Relaxed structures from a DFT study of an ordered monolayer of the carboxylic acid C13H26O2 (R-COOH → RCOO* + H*, R = dodecyl, H* on a surface anion) on bare β-Ga2O3(010)

They can include metastable forms, forms that only their symmetry keeps from distorting, and reference structures, such as a clean host or a free molecule. Many lattices were held, and may come from another functional. Learned potentials proposed many of the starting structures, and made any amorphous part.

A slab (13 C, 24 Ga, 26 H and 38 O atoms), relaxed in rev-vdW-DF2 with the first 20 atoms held:
101
Lattice="2.8843 11.8541 0 -5.7975 0 0 0 0 42" pbc="T T F"
O -4.342 0.069 1.014
O -4.298 3.641 1.036
O -1.664 3.983 1
O -1.263 7.878 1
O 1.372 8.219 1.035
O 1.416 11.791 1.014
Ga -4.383 1.8 1.404
Ga -0.049 4.481 1.366
Ga -2.877 7.38 1.366
Ga 1.456 10.06 1.404
Ga -1.458 0.983 2.488
Ga -2.792 4.064 2.471
Ga -0.135 7.796 2.471
Ga -1.469 10.877 2.488
O 0.099 5.854 2.574
O -3.025 6.006 2.574
O 0.068 2.008 2.723
O -2.979 2.07 2.684
O 0.053 9.79 2.684
O -2.995 9.852 2.723
O -1.599 4.045 4.075
O -1.312 7.803 4.081
O 1.308 7.987 4.147
O -1.425 11.836 4.142
O -1.498 0.035 4.15
O -4.221 3.867 4.151
Ga 0.017 4.921 4.213
Ga -2.931 6.939 4.224
Ga -4.484 1.888 4.263
Ga 1.556 9.971 4.287
Ga -2.766 4.025 5.586
Ga -0.132 7.847 5.597
Ga -1.474 0.995 5.73
O -3.039 2.05 5.739
O 0.05 5.928 5.738
O 0.122 9.813 5.729
Ga -1.439 10.846 5.71
O 0.132 1.899 5.796
O -2.964 5.924 5.755
O -3.06 9.981 5.799
O -1.527 3.93 7.132
O -1.379 7.9 7.123
O -4.299 3.87 7.205
O 1.36 7.968 7.18
Ga -4.444 1.896 7.309
O -1.367 11.829 7.329
O -1.53 0.048 7.363
Ga -0.015 4.99 7.365
Ga -2.909 6.892 7.388
Ga 1.629 9.938 7.439
Ga -2.848 4.129 8.47
Ga -0.067 7.74 8.483
O -3.037 2.293 8.848
Ga -1.429 10.596 8.755
Ga -1.612 1.116 8.859
O 0.067 1.965 8.897
O -2.921 5.868 8.917
O 0 5.986 8.898
O 0.095 9.558 8.871
O -3.025 9.849 8.898
H -5.168 1.758 9.674
O -1.065 11.73 10.33
O -1.739 0.262 10.562
C 0.012 11.701 11.016
H -4.515 3.617 11.324
H -2.506 5.168 11.292
H -0.626 6.87 11.344
H -2.511 10.012 11.327
H 1.383 8.537 11.371
H -3.423 2.249 11.515
H 0.53 5.578 11.544
H -1.372 3.835 11.566
H -3.334 7.175 11.596
H -1.26 8.844 11.765
C -4.019 2.982 12.084
C -2.015 4.574 12.087
C -0.103 6.277 12.118
C 1.857 7.911 12.155
C -1.995 9.555 12.186
H 0.088 1.601 12.325
H 0.793 10.376 12.399
C 0.027 11.17 12.42
C -5.075 2.272 12.929
C -3.071 3.844 12.916
C -1.141 5.505 12.929
C 0.782 7.188 12.966
C -3.027 8.788 13.013
C -1.28 10.632 13.007
H -2.423 0.108 13.058
H -1.982 11.461 13.189
H 0.063 2.998 13.428
H -3.661 4.585 13.488
H -1.796 6.218 13.463
H 0.153 7.932 13.496
H 2.159 9.51 13.592
H -4.601 1.67 13.722
H -2.573 3.205 13.674
H -0.631 4.925 13.723
H 1.266 6.591 13.764
H -2.518 8.17 13.776
H -1.027 10.222 14.003

A slab (13 C, 24 Ga, 26 H and 38 O atoms), relaxed in rev-vdW-DF2 with the first 20 atoms held:
101
Lattice="2.8843 11.8541 0 -5.7975 0 0 0 0 42" pbc="T T F"
O -4.342 0.069 1.014
O -4.298 3.641 1.036
O -1.664 3.983 1
O -1.263 7.878 1
O 1.372 8.219 1.035
O 1.416 11.791 1.014
Ga -4.383 1.8 1.404
Ga -0.049 4.481 1.366
Ga -2.877 7.38 1.366
Ga 1.456 10.06 1.404
Ga -1.458 0.983 2.488
Ga -2.792 4.064 2.471
Ga -0.135 7.796 2.471
Ga -1.469 10.877 2.488
O 0.099 5.854 2.574
O -3.025 6.006 2.574
O 0.068 2.008 2.723
O -2.979 2.07 2.684
O 0.053 9.79 2.684
O -2.995 9.852 2.723
O -1.5 0.025 4.144
O -4.235 3.873 4.147
O -1.617 4.059 4.08
O -1.33 7.817 4.074
Ga 0.003 4.919 4.22
Ga -2.945 6.939 4.216
O 1.294 7.995 4.151
O -1.426 11.823 4.151
Ga -4.479 1.887 4.287
Ga 1.56 9.973 4.263
Ga -2.798 4.014 5.595
Ga -0.162 7.839 5.584
Ga -1.486 1.014 5.714
O -3.046 2.046 5.726
O -2.974 5.936 5.744
O 0.04 5.94 5.746
O 0.116 9.811 5.743
Ga -1.449 10.867 5.733
O 0.138 1.876 5.801
O -3.053 9.96 5.795
O -1.548 3.963 7.115
O -1.396 7.934 7.136
O -4.283 3.894 7.173
O 1.38 7.992 7.206
O -1.556 0.028 7.333
Ga 1.528 9.963 7.311
Ga -4.554 1.921 7.443
Ga -0.015 4.966 7.371
Ga -2.906 6.869 7.376
O -1.394 11.807 7.37
Ga -2.856 4.118 8.478
Ga -0.069 7.731 8.467
Ga -1.5 1.256 8.766
O 0.086 2.029 8.891
O -3.025 2.298 8.853
O -2.913 5.87 8.913
O 0.006 5.99 8.892
O 0.119 9.559 8.874
O -2.99 9.89 8.899
Ga -1.308 10.733 8.864
H 2.247 10.102 9.677
O -1.884 0.143 10.332
O -1.211 11.596 10.566
C -2.969 0.166 11.018
H -4.747 2.421 11.03
H -0.523 4.631 10.962
H -3.852 4.737 11.239
H -2.05 6.832 11.22
H 0.466 6.88 11.331
H -2.28 2.668 11.652
H -1.26 9.105 11.792
C -0.089 4.887 11.946
C -4.422 2.788 12.02
C -4.475 4.316 12.053
C -0.124 6.402 12.137
C -1.54 6.977 12.191
C -2.919 0.727 12.4
C -3.027 2.27 12.362
H 2.095 8.867 12.371
C -1.576 8.446 12.624
H -0.727 4.416 12.721
H -1.946 0.445 12.826
H -5.142 2.384 12.762
H -2.121 6.386 12.927
H -3.73 0.306 13.011
H -4.016 4.674 12.997
H 0.393 6.652 13.085
H -2.849 11.059 13.076
C -2.936 8.889 13.17
H -2.729 2.638 13.361
H -0.825 8.593 13.426
C -2.912 10.263 13.844
H -3.262 8.138 13.915
H 0.752 10.455 14.171
H -1.988 10.349 14.45
H -1.014 0.847 14.781
C 1.686 10.518 14.759
C -1.118 0.005 15.488
H 1.626 9.701 15.501
H -2.014 0.193 16.1
H -0.243 0.035 16.156

A slab (13 C, 24 Ga, 26 H and 38 O atoms), relaxed in rev-vdW-DF2 with the first 20 atoms held:
101
Lattice="2.8843 11.8541 0 -5.7975 0 0 0 0 42" pbc="T T F"
O -4.342 0.069 1.014
O -4.298 3.641 1.036
O -1.664 3.983 1
O -1.263 7.878 1
O 1.372 8.219 1.035
O 1.416 11.791 1.014
Ga -4.383 1.8 1.404
Ga -0.049 4.481 1.366
Ga -2.877 7.38 1.366
Ga 1.456 10.06 1.404
Ga -1.458 0.983 2.488
Ga -2.792 4.064 2.471
Ga -0.135 7.796 2.471
Ga -1.469 10.877 2.488
O 0.099 5.854 2.574
O -3.025 6.006 2.574
O 0.068 2.008 2.723
O -2.979 2.07 2.684
O 0.053 9.79 2.684
O -2.995 9.852 2.723
O -4.219 3.862 4.149
O -1.598 4.039 4.074
O -1.31 7.806 4.077
O 1.312 7.992 4.144
O -1.428 11.835 4.143
O -1.5 0.043 4.157
Ga 0.018 4.915 4.212
Ga -2.928 6.941 4.219
Ga -4.486 1.886 4.263
Ga 1.553 9.979 4.286
Ga -2.766 4.02 5.585
Ga -0.123 7.847 5.587
O -3.039 2.043 5.748
O -2.964 5.919 5.742
O 0.05 5.922 5.735
O 0.119 9.822 5.724
Ga -1.444 10.852 5.716
Ga -1.469 0.99 5.75
O 0.134 1.9 5.799
O -3.073 10.002 5.809
O -1.529 3.929 7.133
O -1.38 7.893 7.099
O -4.288 3.874 7.197
O 1.357 7.961 7.153
Ga -4.437 1.901 7.309
O -1.382 11.831 7.342
O -1.53 0.077 7.405
Ga -0.012 4.981 7.362
Ga -2.912 6.897 7.365
Ga 1.604 9.949 7.44
Ga -2.847 4.15 8.472
Ga -0.068 7.722 8.454
O 0.079 9.549 8.793
Ga -1.459 10.586 8.756
Ga -1.595 1.175 8.897
O 0.088 2.017 8.887
O -3.033 2.329 8.895
O -2.921 5.891 8.9
O -0.004 5.977 8.901
O -3.038 9.802 8.899
H -5.145 1.877 9.678
O -0.841 11.666 10.273
O -1.542 0.203 10.544
C 0.289 11.358 10.802
H -2.32 7.18 11.097
H -1.481 9.439 11.076
H 0.172 7.475 11.24
H 1.277 9.597 11.204
H -3.388 4.772 11.266
H -0.938 5.129 11.377
C 0.469 10.171 11.7
H -4.343 2.147 11.788
C -0.78 9.312 11.918
H -2.011 2.736 12.031
C -1.782 6.998 12.047
C -0.49 7.816 12.063
C -1.571 5.494 12.208
C -2.888 4.715 12.254
H 0.907 10.53 12.647
C -2.716 3.265 12.702
C -4.028 2.477 12.797
H -1.332 9.666 12.804
H -2.446 7.359 12.858
H -2.479 11.765 12.859
H -3.58 5.217 12.958
H 0.076 7.621 12.995
H -1.007 5.303 13.144
H -4.832 3.141 13.169
H -3.059 0.639 13.413
C -3.913 1.269 13.728
H -2.233 3.269 13.698
C -5.171 0.406 13.831
H -0.251 1.055 14.019
H -3.447 9.643 14.125
H -3.648 1.638 14.738
H -1.253 10.635 14.821
C 2.422 10.269 15.03
C -2.183 11.221 14.951
H 1.476 10.827 15.132
H -3.295 9.591 15.894
H -2.068 11.75 15.914

A slab (24 Ga and 36 O atoms), relaxed in rev-vdW-DF2 with the first 20 atoms held:
60
Lattice="2.8843 11.8541 0 -5.7975 0 0 0 0 42" pbc="T T F"
O -4.342 0.069 1.014
O -4.298 3.641 1.036
O -1.664 3.983 1
O -1.263 7.878 1
O 1.372 8.219 1.035
O 1.416 11.791 1.014
Ga -4.383 1.8 1.404
Ga -0.049 4.481 1.366
Ga -2.877 7.38 1.366
Ga 1.456 10.06 1.404
Ga -1.458 0.983 2.488
Ga -2.792 4.064 2.471
Ga -0.135 7.796 2.471
Ga -1.469 10.877 2.488
O 0.099 5.854 2.574
O -3.025 6.006 2.574
O 0.068 2.008 2.723
O -2.979 2.07 2.684
O 0.053 9.79 2.684
O -2.995 9.852 2.723
O -1.505 0.011 4.122
O -1.618 4.059 4.096
O -1.308 7.801 4.097
O -1.424 11.849 4.122
O -4.232 3.883 4.159
Ga 0.001 4.931 4.227
Ga -2.928 6.929 4.227
O 1.307 7.977 4.159
Ga -4.484 1.909 4.279
Ga 1.558 9.952 4.279
Ga -2.791 4.02 5.622
Ga -0.135 7.841 5.621
Ga -1.479 1.006 5.664
O -3.045 2.047 5.735
O 0.119 9.813 5.733
Ga -1.447 10.853 5.663
O 0.137 1.884 5.797
O -2.957 5.937 5.772
O 0.032 5.924 5.771
O -3.064 9.977 5.798
O -4.275 3.866 7.203
O -1.538 3.901 7.172
O -1.385 7.96 7.172
O 1.353 7.996 7.204
O -1.566 0.083 7.307
O -1.358 11.777 7.306
Ga -4.483 1.868 7.41
Ga -0.014 4.951 7.394
Ga -2.909 6.91 7.395
Ga 1.561 9.993 7.414
Ga -2.88 4.14 8.523
Ga -0.043 7.72 8.522
Ga -1.416 1.451 8.553
Ga -1.505 10.411 8.553
O 0.214 1.949 8.926
O -2.977 2.29 8.909
O -2.922 5.889 8.911
O -0.001 5.971 8.91
O 0.056 9.571 8.908
O -3.134 9.912 8.929
